Formula & Space group & Case & Theory & Result \\
\hline
Cd5STe4 & I4/m & - & DFT-PBEsol & energy of formation -0.3 eV per atom \\
Mg$_{4}$CuIn & C2/c, No. 15 & - & MS1 & density of states within about 0.4 eV of the Fermi level 0.358 states/eV per atom \\
La2TiRh4Si3 & C222 & As substituting for Si (4-fold site), 1 in 9 & hybrid DFT (HSE06) & density of states within about 0.4 eV of the Fermi level 0.444 states/eV per atom \\
(001) rock-salt YSe surface & Fm$\bar{3}$m, No. 225 & 8.5 Å film & DFT-PBEsol & surface energy 0.5 J/m² \\
Mg2Ag3In & Cmmm & - & DFT-PBEsol & bulk modulus 76 GPa \\
La$_{2}$Ni$_{3}$AuAs$_{4}$ & P$\bar{4}$m2, No. 115 & - & hybrid DFT (HSE06) & density of states within about 0.4 eV of the Fermi level 0.320 states/eV per atom \\
InGa$_{3}$Se$_{3}$S & R3m, No. 160 & Al at the Ga position ($\mathrm{Al_{Ga}}$) (next to 1 Ga and 3 S), 1 in 12 & r2SCAN+D3(BJ) & lattice constant a 3.773 Å; lattice constant c 48.59 Å; mean distance from the doped site to its 4 nearest neighbours 2.373 Å; change in volume per atom 0.017 % \\
FrAt & Pm-3m & (110) surface, 13.2 Å film & DFT-PBEsol & ionization potential 4.7 eV \\